{"compound": "gas-phase ion-pair formation e⁻ + Ni(EtCp)H → Ni(EtCp)⁺ + H⁻ + e⁻", "method": "PBE0-D3(BJ)//ωB97X-D3(BJ)", "remark": "not checked against measurements; a ground state's spin is unsure", "thermodynamic threshold energy at 0 K [eV]": 8.80}
{"compound": "α-cristobalite SiO2(101) with 4.9 single silanols per nm²", "system": "N atom (in C8H20MoN3; bonded to 2 H and Mo; accepting an H bond from O) of the adsorbed product of the step O-Mo(NtBu)2(NMe2)* + NH3 → O-Mo(NtBu)2(NH2)* + HNMe2 (earlier: Mo(NtBu)2(NMe2)2 binds at O-H and loses NMe2 as HNMe2), coverage 0.61 per nm²", "method": "PBEsol ΔSCF on r2SCAN+rVV10 geometries", "remark": "not checked against measurements; the product may have lower forms", "N 1s binding energy shift relative to N bonded to 3 H in gas-phase NH3 [eV]": -1.38}
{"compound": "one Ti atom on a substrate-free 1T-HfS2 single layer with an isolated S vacancy in the upper atomic plane of S", "method": "rev-vdW-DF2 on r2SCAN+rVV10 geometries", "remark": "the same calculation in r2SCAN+rVV10 missed its lab check; may not be converged", "E_TS − E_free atom for penetration through the sheet [eV]": -2.54, "ΔE_TS for passing through the sheet (ref. adatom on pristine sheet) [eV]": 2.17}
{"compound": "amorphous In-Ga-Zn oxide (In:Ga:Zn = 4:1:1)", "system": "O atom (bonded to 2 In and 1 Zn; 3.97 Å from the defect) at interstitial H (charge -1; as H on metal; nearest metals In at 1.8 Å, Zn at 2.1 Å, In at 2.6 Å, Zn at 2.8 Å and In at 3.0 Å)", "method": "HSE06 on r2SCAN geometries", "remark": "such values missed their lab check; a learned potential made the glass; usually not the lowest form at this charge", "¹⁷O quadrupole coupling C_Q (eQV_zz/h) [MHz]": 5.58}
{"compound": "orthorhombic perovskite CaZrO3", "method": "LDA", "remark": "this method missed its lab check", "calculated band-gap energy [eV]": 4.0}
{"compound": "gaseous W(C2Me2)(CO)4⁻", "system": "doublet, anion of: (2-butyne)tetracarbonyltungsten", "method": "ωB97X-D3(BJ)", "lowest CO ligand spin population (Hirshfeld)": -0.02, "highest Hirshfeld spin population among the CO ligands": 0.32}
{"compound": "non-crystalline Zr2Al2O7", "system": "reaction Al-O + H2O → Al-OH + H-O of one molecule with one Al-O bond, single typical site, bond length 1.81 Å, target Al coordination: 5 O, leaving O coordination: 1 Al and 2 Zr, angles to the bond at O: 112°, 133°", "method": "r2SCAN on r2SCAN+rVV10 geometries", "remark": "not checked against measurements; a learned potential made the glass; other bonds change too; the search is unsure in glasses with a metal", "energy of the unreacted molecule adjacent to the bond vs. the isolated molecule and guest-free glass [eV]": 0.96}
{"compound": "β-Ga2O3", "space_group": "C2/m", "system": "Zr on Ga's site, octahedral Ga site, charge +1, no free-carrier scattering, 1e20 defects/cm³, averaged over directions", "method": "HSE06 (partly with r2SCAN force constants) + T-matrix and Boltzmann transport", "remark": "the same calculation in r2SCAN missed its lab check on dopants that give free carriers", "LTC at 300 K with the defect modelled solely by its mass difference ΔM [W/mK]": 16.1}
{"compound": "InGaZnO4", "space_group": "P2/m", "system": "interstitial N, Ga and Zn ordered in rows, charge +2, spin 1/2, about Cs symmetry, nucleus: In with 6 O at 2.11 to 2.23 Å, 4.46 Å from the atom with the most spin, mean of 2 alike", "method": "r2SCAN on HSE06 geometries", "remark": "the sign means little, as η is near 1", "indium-115 quadrupole coupling constant eQV_zz/h [MHz]": 173}
{"compound": "clean Au(111)", "system": "ordered monolayer of the thiol C7H8S (R-SH → RS* + ½ H2, R = benzyl), 3.43 molecules/nm², 1 per cell", "method": "optB88-vdW on rev-vdW-DF2 geometries", "remark": "this kind of calculation missed its lab check; without the metal adatoms that real thiolates bind; such changes were mostly too negative; noisy by about 0.05 eV; without the herringbone reconstruction", "coating-induced work function change [eV]": -1.25}
{"compound": "monoclinic ZrO2", "system": "interstitial H atom neighboring Cl on the O site (H_i–Cl_O), charge 0, at a 3-fold site of O, C1 symmetry, local vibrational mode: the 2nd highest of 3", "method": "HSE06 at r2SCAN's lattice", "harmonic wavenumber for a supercell of 72 lattice sites with single-k-point sampling [cm⁻¹]": 1120}
{"compound": "gaseous RuOCl3", "system": "name: trichlorooxoruthenium", "method": "ωB97M-V//ωB97X-D3(BJ)", "cation relaxation energy (E_relaxed − E_neutral geometry) [eV]": -0.23, "energy change on structural relaxation of the anion after vertical electron attachment [eV]": -0.41}